Simulation summary

Compound  Space group  System  Theory  Remark  Result
amorphous HfO2 with 6.7 OH per nm²  -  reaction O-H* + HfI4 → O-HfI3* + HI at a full inhibitor layer of aniline (bound by aniline + OH* → C6H6N* + H2O; 4.2 per nm²), 1.19 nm² cell, gas at 10 Pa  transition-state theory on r2SCAN+rVV10  not checked against measurements; a higher saddle may lie on the way; one patch of a glass that a learned potential made; with estimated vibrations  log10 A (s⁻¹), reaction from the adsorbed state, 250 °C 12.0; log10 of the rate constant from the adsorbed state in s⁻¹ at 250 °C -13.0
In-Zn-O in the amorphous phase (In:Zn at. ratio 2:1)  -  In atom (bonded to 5 O; 3.92 Å from the defect) at interstitial H (charge -1; as H on metal; nearest metals In at 1.9 Å, In at 2.1 Å, In at 3.6 Å, In at 3.7 Å and In at 3.8 Å)  DFT-r2SCAN  not checked against measurements; a learned potential made the glass; usually not the lowest form at this charge; without the cell's charged background, about 0.2 eV higher per unit of positive charge; with the core hole its sign may differ  In 1s binding energy shift in the initial-state approximation, relative to the In mean in the pristine film -0.03 eV; change in the atom's initial-state In 1s binding energy on introducing the defect 0.01 eV
O$_6$Pb$_2$TiZr  R3m  Ta$_\text{Ti}$ center  DFT-HSE06  this charge state isn't settled  d$_{min}$(Ta–O), q = +1 1.92 angstrom; magnitude of the Ta displacement from its lattice site for defect charge +1 0.06 angstrom; d$_{min}$(Ta–O), q = 0 1.92 angstrom; magnitude of the Ta displacement from its lattice site for defect charge 0 0.06 angstrom
Al2O3 on Al0.25Ga0.75N(0001)  -  Al atom (bonded to 3 O at 1.77 to 1.81 Å and 1 N at 1.89 Å; 1.0 Å into the amorphous Al2O3 from the interface at the N face (000-1) of Al0.25Ga0.75N) in a stack  PBEsol ΔSCF on HSE06 geometries  atoms' shifts narrowly missed their lab check; one small model of the interface; the glass has partly ordered; the frozen core made Al's shifts 12% off in test molecules; includes this model's interface dipole  Al 2p chemical shift from the average binding energy in the bulk-like region of the Al$_{0.25}$Ga$_{0.75}$N 0.95 eV; initial-state contribution to the Al 2p core-level shift relative to the mean line inside the Al$_{0.25}$Ga$_{0.75}$N 0.47 eV; final-state contribution to the Al 2p core-level shift relative to the mean line inside the Al$_{0.25}$Ga$_{0.75}$N 0.48 eV
AlAs  -  La$_\text{Al}$ center, using elemental reference phases for the atomic chemical potentials  rev-vdW-DF2 with HSE06 band edges  not converged with the cell's size; not checked against measurements  midgap formation energy 0.50 eV; thermodynamically stable charge state at E$_F$ = E$_{VBM}$ + E$_g$/2 0.00 e
Pca2_1 ZrO$_2$ (011) slab in vacuum (8 cation layers)  -  polar axis ∥ c, biaxial strain ε = -1.5%, 1 × (OH⁻ on the +P face, H⁺ on the −P face) added per 37 Å² surface cell  HSE06 on r2SCAN+rVV10 geometries  not checked against measurements; sensitive to the arrangement of H  vacuum level of the positively polarized surface relative to the negatively polarized surface 1.05 eV
adsorbed Al atom on Al-terminated NiAl(111) (CsCl structure)  -  unreconstructed surface, lowest-energy termination  r2SCAN + transition-state theory with r2SCAN vibrations  this method missed its lab check on pure metals' adatoms; this ideal face wouldn't be stable in equilibrium  log10 of the defect diffusion coefficient in cm²/s at 300 °C -8.7; decimal logarithm of the thickness-weighted surface mass diffusivity δD in cm³/s at 100 °C in the stoichiometric crystal -25.5; decimal logarithm of the thickness-weighted surface mass diffusivity δD in cm³/s at 300 °C in the stoichiometric crystal -19.7; decimal logarithm of the thickness-weighted surface mass diffusivity δD in cm³/s at 400 °C in the stoichiometric crystal -18.2
the reaction MoO(acac)2* → Mo(acac)2* + O* on Mo(321)  -  acac: acetylacetonate  RPBE//rev-vdW-DF2  this method puts whole depositions too far uphill  energy of reaction with all species adsorbed separately -0.15 eV
TiN(111)/a-HfO$_2$/TiN(111) stack with 5.2 extra O atoms per nm²  -  model's 45 N atoms bonded to six Ti in the electrode in a stack  PBEsol on r2SCAN geometries  atoms' shifts narrowly missed their lab check; one small model of the interface; the stack has a lower, rebuilt form  mean N 1s binding energy minus its electrode-interior mean in the initial-state picture 0.29 eV; lowest N 1s binding energy shift in the initial-state approximation, relative to the average binding energy in the electrode interior -0.03 eV; maximum initial-state ΔE$_B$(N 1s) relative to the mean E$_B$ inside the electrode 0.55 eV
RuCp2 adsorbed on β-Si3N4(0001) with 6.0 OH and 6.0 NH per nm²  -  non-dissociative adsorption, θ = 0.67 nm⁻²  r2SCAN+rVV10  the surface is metastable, as it has a lower form  shortest nonbonded Ru···H distance between adsorbate Ru and surface H 2.51 angstrom; largest change in Ru-C bond length on adsorption 0.028 angstrom
sapphire (Al$_2$O$_3$)  -  In$_\text{Al}$ center, q = -2, In relaxed off-site, no electron–phonon scattering, defect density 1e20 cm⁻³, isotropic average  HSE06 (partly with r2SCAN force constants) + T-matrix and Boltzmann transport  the same calculation in r2SCAN missed its lab check on dopants that give free carriers; the defect's scattering is probably a little low; may not be converged in the phonon mesh  κ$_L$ reduction at room temperature 35 %; 300 K thermal resistivity rise due to defects 15 m K/kW
Ir(C$_2$H$_4$)F$_5$ on Ir(111)  -  -  r2SCAN+rVV10//rev-vdW-DF2  the same calculation in rev-vdW-DF2 missed its lab check  E$_{form}$ using solid Ir and CH$_4$, HF and H$_2$ gases as references 3.38 eV
bixbyite In2O3  Ia-3  Si on In's site next to a vacancy of In, in its lowest form at each charge  DFT-HSE06  not checked against measurements  ΔE$_f$ (q = -2, E$_F$ = E$_{VBM}$) at a hydrostatic volume change ΔV/V$_0$ = -1.5% 12 meV; ΔE$_f$ (q = -2, E$_F$ = E$_{VBM}$) at a hydrostatic volume change ΔV/V$_0$ = +1.5% -40 meV; change in defect formation energy at -2% biaxial strain in the (001) plane, most favorable orientation, charge state -2, Fermi level at the VBM -254 meV; change in defect formation energy at +2% biaxial strain in the (001) plane, most favorable orientation, charge state -2, Fermi level at the VBM -355 meV; formation enthalpy change of the defect in charge state -2 with uniaxial loading along [110] to -1% strain, preferred orientation, Fermi energy at the valence-band edge -108 meV; formation enthalpy change of the defect in charge state -2 with uniaxial loading along [110] to +1% strain, preferred orientation, Fermi energy at the valence-band edge -149 meV
substitutional Cl at the O site in a-InGaZnO with In:Ga:Zn = 1:1:2  -  E$_F$ = CBM, chemical-potential references ½Cl$_2$, ½O$_2$  HSE06 (relaxed in HSE06)  a learned potential made the glass; not checked against measurements  formation energy spread (1σ) over sites at charge +1 0.42 eV
amorphous In-Ga oxide (In:Ga = 1:5)  -  metal with a share of the trapped electrons at an O vacancy (charge 0)  r2SCAN ΔSCF  not checked against measurements; a learned potential made the glass; some sites include a lasting rearrangement of the glass  Ga 2p BE shift vs. the defect-free film's Ga mean (average of 12 Ga sites) -0.37 eV; minimum Ga 2p core-level binding-energy shift over 12 Ga sites (relative to the Ga mean in the defect-free film) -0.60 eV; highest Ga 2p core-level shift among 12 Ga sites, relative to the mean Ga 2p binding energy of the defect-free film 0.02 eV; 1σ width of the Ga 2p core-level shift (CLS) distribution for the 12 sites where that species is Ga 0.22 eV; ΔE$_B$(Ga 2p) relative to the Ga average in the defect-free film (mean of the 8 sites coordinated to 3 O) -0.36 eV; ΔE$_B$(Ga 2p) relative to the Ga average in the defect-free film (mean of the 4 sites coordinated to 4 O) -0.38 eV
amorphous In-Ga-Zn-O (In:Ga:Zn = 1:3:2)  -  Ga atom (bonded to 4 O at 1.83 to 1.85 Å), pristine, quenched model 3  r2SCAN with semicore states  such values missed their lab check; a learned potential made the glass  ⁷¹Ga quadrupole coupling constant (C_Q) 17.3 MHz
ligand substitution [TiO(H$_2$O)$_5$]²⁺ + C$_6$H$_8$O$_7$ ⇄ [Ti(C$_6$H$_7$O$_7$)(OH)(H$_2$O)$_3$]²⁺ + 2 H$_2$O in aqueous medium  -  ligand, in any protonation state: citrate  ωB97M-V/SMD//B3LYP-D4 with 12 explicit outer waters  not checked against measurements, and ωB97M-V/SMD's mean absolute error on binding constants is 1.8 log units  common logarithm of the reaction equilibrium constant at 25 °C 1.2; standard Gibbs energy of reaction (Δ$_r$G°) at 25 °C -7.0 kJ mol⁻¹
clean TiN (100) facet  -  reaction MoOF4 → MoOF3* + F* at a full inhibitor layer of acetylacetone (enol) (bound by Hacac → C5H7O2* + ½ H2; 3.4 per nm²), 1.78 nm² slab cell, gas phase at 10 Pa  transition-state theory on rev-vdW-DF2//r2SCAN+rVV10  not checked against measurements; each molecule is taken to wait as the bound ion; its electronic state is in doubt; the adsorbed precursor is ionized, so this holds only at about one per cell; with estimated vibrations  Arrhenius activation energy for reaction from the adsorbed state (400 °C) 1.76 eV; log10 of the rate constant from the adsorbed state in s⁻¹ at 400 °C -2.4; log10 of the one-way (forward) rate per site in s⁻¹ at 400 °C, with no reverse reaction -4.5
amorphous In-Zn oxide (In:Zn = 1:5)  -  H atom (neighbours Zn at 1.66 Å (which has 3 O), Zn at 1.73 Å (3 O); nearest O at 2.65 and 2.75 Å) at an O vacancy holding one H (charge -1; as H on metal; the missing O was bonded to 1 In and 3 Zn; nearest metals Zn at 1.8 Å, Zn at 2.2 Å, In at 2.3 Å, Zn at 2.5 Å and Zn at 3.1 Å)  DFT-r2SCAN  such values missed their lab check, which had only other elements; a learned potential made the glass; it may ionize in a larger cell; metals trap two of the electrons, and in HSE06 such forms are almost never as stable as charge +1  ²H quadrupole coupling constant C_Q 0.067 MHz; η$_Q$ 0.21
aqueous-phase peracetic acid oxidation of the Si-Ge bond in a SiH$_2$F-GeH$_3$ cluster representing SiGe  -  microsolvated by 3 additional H2O, c(etchant) = 1 mol/L, oxidation in multiple steps  B3LYP-D4/C-PCM  this method missed its lab check; ωB97M-V's barriers for Ge and SiGe are far above those from measured etch rates  Gibbs energy change at 25 °C on going from the structure at the foot of the ωB97M-V barrier to the one at its top 56.1 kJ mol⁻¹
V_N near the Si$_3$N$_4$/Si(111) interface  -  at a depth of 1.2 Å in amorphous Si$_3$N$_4$ from interface 2, 3-fold coordinated by Si  DFT-HSE06  one site in one model; this method missed its lab check  Fermi contact coupling of 29Si at the atom carrying the most spin, charge state 0 -769.9 MHz
underdense amorphous InGaZnO$_4$ of density 5.24 g/cm³  -  Ga atom (neighbours O at 1.82, 1.84 and 1.87 Å; nearest metal Zn at 2.89 Å; 1.75 Å from the defect) with the most spin in its sphere at an O vacancy holding one H (charge 0; as H on metal; the missing O was bonded to 1 Ga and 2 Zn; nearest metals Ga at 1.7 Å, Zn at 1.8 Å, Zn at 1.8 Å, In at 3.1 Å and Zn at 3.5 Å)  HSE06 on r2SCAN geometries  a learned potential made the glass; it may ionize in a larger cell; this form is never the stable one in HSE06  local s spin magnetization inside the PAW sphere 0.063 electrons; n$_p$↑ − n$_p$↓ within the atomic PAW sphere 0.084 electrons; d spin density integrated over the atom's PAW sphere 0.012 electrons
the gas-phase dissociative ionization e⁻ + SnHCl3 → SnCl3 + H⁺ + 2 e⁻  -  -  B2GP-PLYP-D3(BJ)//ωB97X-D3(BJ)  not checked against measurements  minimum energy thermochemically required for the reaction at 0 K 16.41 eV
gas-phase dissociative ionization e⁻ + MeSH → SMe⁺ + H + 2 e⁻  -  parent molecule: methanethiol  CCSD(T)//ωB97X-D3(BJ)  not checked against measurements  minimum energy thermochemically required for the reaction at 0 K 12.88 eV
Ru(0001), with a quarter layer of O in hcp hollows (2×2)  -  C atom (bonded to H and 2 C; one of 5 alike) of intact adsorbed aniline, coverage 0.99 per nm²  PBEsol ΔSCF on r2SCAN+rVV10 geometries  not checked against measurements  C 1s binding energy plus the adsorbate-free surface's work function, relative to the binding energy of C bonded to H and 2 C in aniline vapor with heavy neighbors 1.39 and 1.39 Å away -0.52 eV
ZrGa2-type Al$_2$Ti  -  in the setting with a < b  LAK  not checked against measurements  spin-summed Fermi surface area 16.3 Å⁻²; mean Fermi velocity v$_F$ 5.15 ×10⁵ m/s; density of states at the Fermi level 0.350 states/(eV atom)
the gas-phase dissociation BuPO3H2 → CH3CHCH2CH2P(O)(OH)2 + H  -  parent molecule: butylphosphonic acid  B2GP-PLYP-D3(BJ)//ωB97X-D3(BJ)  not checked against measurements  BDE(0 K) 4.10 eV
gaseous Ru(NMe2)3⁺  -  cation of: tris(dimethylamido)ruthenium  ωB97M-V//ωB97X-D3(BJ)  -  2S+1 (ground state) 1
HfO$_4$Zr  Pc  nearest-neighbor O$_\text{i}$–O$_\text{i}$ pair, polar orthorhombic phase, Hf and Zr in alternate (001) planes, charge +1, spin 1/2, about C1 symmetry, nucleus: O with 1 O at 1.43 Å, 2 Hf at 2.08 to 2.15 Å and 1 Zr at 2.74 Å, part of the defect, 3.2 Å from the atom with the most spin  PBEsol on HSE06 geometries  this charge is never the stable one  a$_{iso}$(¹⁷O) -3.98 MHz; ¹⁷O dipolar hyperfine coupling T (A∥ = a$_{iso}$ + 2T) -12.8 MHz; eQV_zz/h at the ¹⁷O nucleus -16.0 MHz; Voronoi atomic spin population ρ 0.074 electrons
polar orthorhombic (Pca21) HfO$_2$ with Al on 6.25% of the cation sites and compensating vacancies on 1.56% of the O sites  -  (111)-oriented film at -2% biaxial strain, single Hf$_{30}$Al$_2$O$_{63}$ special quasirandom structure  DFT-r2SCAN  not checked against measurements; the polar phase is strongly distorted  mean static relative permittivity at constant strain 25.3; out-of-plane static dielectric constant at fixed strain 24.3; average high-frequency dielectric constant ε$_∞$ 4.59; static relative permittivity ε$_r$ along the long axis a at constant strain 18.5; clamped static relative permittivity along b 28.2; low-frequency dielectric constant along [001], the polar axis, at constant strain 29.1
gaseous TaClBr2  -  name: dibromochlorotantalum  r2SCAN-D4//ωB97X-D3(BJ)  the singlet is spin-contaminated, so the true gap may differ much; a ground state's spin is unsure  S–T gap E$_{singlet}$ − E$_{triplet}$ (without ZPVE) 0.02 eV
gaseous SiHFCl2  -  name: dichlorofluorosilane  ωB97M-V without VV10//ωB97X-D3(BJ)  -  total dipole moment 1.03 D; isotropic static electronic polarizability 7.67 Å³